The reaction Hf* + 4 F* + 3 SiCl4(g) → Hf vacancy + HfFCl3(g) + 3 SiFCl3(g) at a top Hf atom (originally bonded to 6 F; already out on the surface, 6.3 Å from its lattice site) on fluorinated m-HfO2(-111) with 18.3 F/nm² (in a rebuilt form of the surface, 1.31 nm² cell) was studied in r²SCAN+rVV10 (remark: this method missed its lab check on which materials etch; the surface has many rebuilt forms, and lower ones may exist; the surface is metastable, as it has a lower form), where its overall reaction energy, normalized per atom removed equals 1.53 eV.

The reaction Sn* + 4 F* + Hdmae(g) → Sn vacancy + SnF3(dmae)(g) + HF(g) (dmae = 2-dimethylaminoethoxide) at a top Sn atom (originally bonded to 6 F) on SnF4(001) (1.65 nm² cell) was studied in ωB97M-V//r²SCAN+rVV10 (remark: r2SCAN+rVV10 missed its lab check on which materials etch), where its overall reaction energy, normalized per atom removed equals 3.45 eV.

Within rev-vdW-DF2//r²SCAN+rVV10, the etch reaction ScF3(s) + DME(g) → ScF3(DME)(g) (DME = 1,2-dimethoxyethane) of bulk ScF3 (Pm-3m) (remark: only r2SCAN+rVV10 has a lab check's verdict) is found to have an overall reaction energy, normalized per atom removed of 1.48 eV.

Within RPBE//r²SCAN+rVV10, the etch reaction SnO2(s) + 4 CH3SH(g) → Sn(SCH3)4(g) + 2 H2O(g) of SnO2(s) (P42/mnm) (remark: only r2SCAN+rVV10 has a lab check's verdict) is found to have an overall reaction energy, normalized per atom removed of -0.72 eV.

The reaction Y* + 3 F* + 2 HCOOH(g) → Y vacancy + YF(HCOO)2(g) + 2 HF(g) at a top Y atom (originally bonded to 8 F) on YF3(010) (1.66 nm² cell) was studied in HSE06-D3(BJ)//r²SCAN+rVV10 (remark: r2SCAN+rVV10 missed its lab check on which materials etch), where its overall reaction energy, normalized per atom removed equals 5.36 eV.

The reaction Ga* + 3 F* + 2 SiBr4(g) → Ga vacancy + GaFBr2(g) + 2 SiFBr3(g) at a top Ga atom (originally bonded to 6 F) on GaF3(01-12) (6-fold coordinated site) (2.01 nm² cell) was studied in r²SCAN+rVV10 (remark: this method missed its lab check on which materials etch), where its overall reaction energy, normalized per atom removed equals 2.48 eV.

The etch reaction CuBr(s) + Hhfac(g) → Cu(hfac)(g) + HBr(g) of bulk CuBr (F-43m) was studied in RPBE//r²SCAN+rVV10 (remark: only r2SCAN+rVV10 has a lab check's verdict), where its overall reaction energy, normalized per atom removed equals 1.72 eV.

The reaction Ba* + 2 F* + SiCl4(g) → Ba vacancy + BaFCl(g) + SiFCl3(g) at a top Ba atom (originally bonded to 7 F) on BaF2(111) (1.48 nm² cell) was studied in rev-vdW-DF2//r²SCAN+rVV10 (remark: r2SCAN+rVV10 missed its lab check on which materials etch), where its overall reaction energy, normalized per atom removed equals 4.82 eV.

Within RPBE//r²SCAN+rVV10, the reaction Cu* + Cl* + HBr(g) → Cu vacancy + CuBr(g) + HCl(g) at a top Cu atom (originally bonded to 3 Cl) on CuCl(110) (1.60 nm² cell) (remark: r2SCAN+rVV10 missed its lab check on which materials etch; the whole slab distorted, so it may not be the real surface) is found to have an overall reaction energy, normalized per atom removed of 1.36 eV.

The reaction Zr* + 4 F* + 4 HNMe2(g) → Zr(NMe2)4(g) + 4 HF(g) at the added Zr atom (originally bonded to 6 F) on β-ZrF4(100) with one additional formula unit of ZrF4 (1.54 nm² cell) was studied in r²SCAN+rVV10 (remark: this method missed its lab check on which materials etch), where its overall reaction energy, normalized per atom removed equals 6.95 eV.

Within r²SCAN+rVV10, the reaction Mn* + 2 Cl* + CH3CN(g) → Mn vacancy + MnCl2(CH3CN)(g) at a top Mn atom (originally bonded to 5 Cl) on MnCl2(10-14) (1.58 nm² cell) (remark: not checked against measurements) is found to have an overall reaction energy, normalized per atom removed of 1.92 eV.

Within HSE06-D3(BJ)//r²SCAN+rVV10, the reaction Hf* + 4 Cl* + 2 SMe2(g) → Hf vacancy + HfCl4(SMe2)2(g) at a top Hf atom (originally bonded to 4 O and 3 Cl) on chlorinated m-HfO2(-111), Cl areal density 9.2 × 10¹⁴ cm⁻² (1.31 nm² cell) (remark: not checked against measurements; includes the strain of a crowded layer; may include a rearrangement of the surface) is found to have an overall reaction energy, normalized per atom removed of 0.22 eV.

Within r²SCAN+rVV10, the reaction Zr* + 4 F* + 2 NMe3(g) → ZrF4(NMe3)2(g) at the added Zr atom (originally bonded to 6 F) on β-ZrF4(100) with one additional formula unit of ZrF4 (1.54 nm² cell) (remark: not checked against measurements) is found to have an overall reaction energy, normalized per atom removed of -0.19 eV.

The etch reaction CaF2(s) + pyridine(g) → CaF2(py)(g) (py = pyridine) of CaF2(s) (Fm-3m) was studied in RPBE//r²SCAN+rVV10 (remark: only r2SCAN+rVV10 has a lab check's verdict), where its overall reaction energy, normalized per atom removed equals 2.32 eV.

The reaction Al* + 3 F* + C2H6(g) → Al vacancy + AlF2(C2H5)(g) + HF(g) at a top Al atom (originally bonded to 5 F) on α-AlF3 (11-20) surface (1.39 nm² cell) was studied in ωB97M-V//r²SCAN+rVV10 (remark: r2SCAN+rVV10 missed its lab check on which materials etch), where its overall reaction energy, normalized per atom removed equals 5.85 eV.

The reaction Y* + 3 F* + 3 HNMe2(g) → Y vacancy + Y(NMe2)3(g) + 3 HF(g) at a top Y atom (originally bonded to 3 O and 3 F) on fluorinated bixbyite Y2O3(111), with 3.1 F per nm² (1.94 nm² cell) was studied in RPBE//r²SCAN+rVV10 (remark: r2SCAN+rVV10 missed its lab check on which materials etch), where its overall reaction energy, normalized per atom removed equals 10.68 eV.